Formula; Space group; Method; CBM effective mass [m_e]
B2 Br4 Cd1 Dy3 F1 H8 O2; P3; r2SCAN+rVV10, without spin-orbit coupling, over all directions; 1.26